BaYAgS2Se in Cmcm / CAM-B3LYP / calculated smallest direct gap: 5.298 eV
FrRbAg2Te2 (francium rubidium silver telluride) in P-3m1, +1.12% shear strain between [11-20] and [1-100] / HSE06 hybrid DFT / calculated smallest direct gap: 1.174 eV / strain energy: 0.254 meV per atom / shearing stress: 0.194 GPa
Ag2GeS2Te in Imm2 / HSE06 hybrid DFT / calculated smallest direct gap: 0.965 eV / hole eff. mass (directional harmonic avg.): 0.267 m_e
Ca2LaNbO6 (calcium lanthanum niobium oxide) in R3 / HSE06 hybrid DFT / calculated smallest direct gap: 5.376 eV